Simulation summary

Q: What does r²SCAN give for the (100) surface of SmTl (Pm-3m) (ending in Sm over Tl)?
A: The electron work function is 3.28 eV.

Task: estimate the r2SCAN+rVV10 with HSE06 band edges result for Cu_Tl in thallium copper tantalum sulfide (Tl3Cu3Ta2S8) (#5) (site 2a at 0 0 0, in the growth that favours it most).
Answer: defect formation energy ΔH_D,q (q = 0, E_F = E_V) 0.94 eV and defect formation energy ΔH_D,q (q = -2, E_F = E_V) 6.65 eV

Q: What does r2SCAN+rVV10 with HSE06 band edges give for Te vacancy in MgCd2ZnTe4 (I-4)?
A: The ZPL for capture of a valence-band hole (initial charge state +1) is 1.26 eV, the Franck–Condon shift for hole capture at charge +1 is 1.18 eV, the ⟨ħω⟩ (h⁺ capture, initial q = +1) is 11 meV, the lower limit of the Huang-Rhys parameter for hole capture at q = +1 is 106.2 and the crossing-point barrier for nonradiative multiphonon hole capture by the center in charge state +1 is 0.00 eV.

Task: estimate the r2SCAN with HSE06 band edges result for V_Be in ZnBeGe2As4 (#121) (remark: further charges may be stable).
Answer: (-/0) CTL above the VBM 0.15 eV and (-/0) CTL below the CBM 0.31 eV

Q: What does r²SCAN give for the (F_i + Hf_Zr) complex in monoclinic ZrO2 (remark: Hf_Zr–F_i can rearrange into a lower defect)?
A: The (-/0) CTL above the VBM is 0.58 eV.

Q: What does r2SCAN with HSE06 band edges give for Co on Ta's site in TaVO5 (P21/c) (site 4e at 0.06 0.25 0.36, in the growth that favours it most)?
A: The defect formation energy ΔH_D,q (q = -3, E_F = E_V) is 9.19 eV.

Task: estimate the r²SCAN result for the (V_Ge + Si_Ge) complex in rutile GeO2 (#136) (remark: the host may rearrange around Si_Ge–v_Ge(0); Si_Ge–v_Ge can rearrange into a lower defect).
Answer: metastable (-/0) CTL above the VBM 0.50 eV

Task: estimate the r2SCAN with HSE06 band edges result for N_S in BeAg2GeS4 (#82).
Answer: unpaired-electron count n_unp at a net charge of 0 1 and unpaired-electron count n_unp at a net charge of -1 0.00

Q: What does r²SCAN give for a self-trapped hole in Ba2ZnN2 (I4/mmm) (remark: no self-trapped carrier was found)?
A: The E_trap is 0.00 eV.

Task: estimate the r2SCAN with HSE06 band edges result for N_O in silver tantalum oxide (Ag2Ta4O11) (#167) (site 36f at 0.03 0.28 0.53, in equilibrium with the phases into which the crystal would decompose).
Answer: defect formation energy ΔH_D,q (q = +3, E_F = E_V) 2.38 eV, defect formation energy ΔH_D,q (q = +2, E_F = E_V) 2.65 eV, defect formation energy ΔH_D,q (q = +1, E_F = E_V) 3.43 eV, defect formation energy ΔH_D,q (q = 0, E_F = E_V) 4.77 eV and defect formation energy ΔH_D,q (q = -1, E_F = E_V) 6.24 eV

Q: What does r²SCAN give for diffusion of Cu-site Ga via Cu vacancies in Cu?
A: The barrier to long-range migration in three dimensions is 0.82 eV, the highest transition-state energy among solute hops is 0.56 eV, the Arrhenius activation energy for diffusion is 1.83 eV, the monovacancy formation energy is 1.18 eV and the solute–vacancy binding energy E_b (E_b > 0 for attraction) is 0.17 eV.
Experiment gives Cu (Fm-3m) an activation energy of diffusion of 45.9 kcal/mol (for Ga, radioactive tracer).

Q: What does HSE06 give for the (010) surface of TmP5 (P21/m) (ending in half a plane of TmP over P, from the bulk band edges) (remark: 4f levels left out)?
A: The CBM depth below vacuum is 4.52 eV.

Task: estimate the r²SCAN result for the (201) surface of Pu2Pt2In (P4/mbm) (ending in Pt over Pu).
Answer: electron work function 3.30 eV

Q: What does r2SCAN with HSE06 band edges give for Cl_O in NaYPO4F (#12) (site 4i at 0.24 0 0.99, in the growth that favours it most)?
A: The formation energy (E_F = E_g/2) is 2.66 eV.

Q: What does r2SCAN with HSE06 band edges give for F_S in barium silver sulfide (BaAg2S2) (#164) (remark: further charges may be stable)?
A: The (-/+) CTL above the VBM is 1.87 eV and the (-/+) CTL below the CBM is 0.10 eV.

Q: What does r²SCAN give for V_Se^× in GeSe2O6 (#14) (Se-rich)?
A: The net moment change is 0.0 μB.

Task: estimate the HSE06 result for the (210) surface plane of magnesium zinc oxide (Mg3ZnO4) (#215) (top layer Zn (out of MgZn), then a half layer of O, a half layer of Mg and 2 O, from the bulk band edges).
Answer: valence band maximum below the vacuum level 6.51 eV

Task: estimate the r2SCAN with HSE06 band edges result for Dy on Cu's site in BaCu2O2 (I41/amd) (remark: further charges may be stable).
Answer: ZPL for capture of a valence-band hole (initial charge state +1) 1.69 eV, Franck–Condon shift for hole capture at charge +1 0.39 eV, ⟨ħω⟩ (h⁺ capture, initial q = +1) 43 meV, lower limit of the Huang-Rhys parameter for hole capture at q = +1 8.9, crossing-point barrier for nonradiative multiphonon hole capture by the center in charge state +1 1.10 eV and emission peak energy for radiative hole capture in charge state +1 1.30 eV

Task: estimate the r²SCAN result for a neutral O vacancy in SrMg(SO4)2 (R-3) (site 6c at 0 0 0.32, O-rich).
Answer: formation energy 3.16 eV

Task: estimate the HSE06 result for the (Ca_Al + Be_Al) complex in aluminum nitride (AlN) (remark: the host may rearrange around Be_Al–Ca_Al(+2)).
Answer: complex binding energy for Be_Al^× + Ca_Al^• + h⁺ -> (Be_Al-Ca_Al)^•• (isolated defects minus complex) 1.01 eV

Task: estimate the r²SCAN result for the (H_i + Ga_Si) complex in alpha-quartz SiO2.
Answer: metastable (-/0) CTL above the VBM 6.31 eV and metastable (2-/-) CTL above the VBM 4.87 eV

Q: What does r²SCAN give for a disordered solid solution of Mo2.25V0.75B2 (#127)?
A: The heat of formation is -0.52 eV atom⁻¹.

Task: estimate the r2SCAN with HSE06 band edges result for V_Y in M'-TaYO4.
Answer: zero-phonon transition energy for electron capture by the q = -2 defect 4.03 eV, reorganisation energy λ for electron capture by a centre of charge -2 1.48 eV, mean phonon energy ħω for electron capture at q = -2 58 meV, lower limit of the Huang-Rhys parameter for electron capture at q = -2 25.5, classical activation energy for non-radiative electron capture by a centre of charge -2 1.10 eV and emission peak energy for radiative electron capture in charge state -2 2.55 eV

Task: estimate the r2SCAN+rVV10 result for V_Te^× in mercury zinc telluride (HgZnTe2) (#122) (Te-rich) (remark: ends as Hg on Te's site beside a vacancy of Hg).
Answer: formation energy 1.95 eV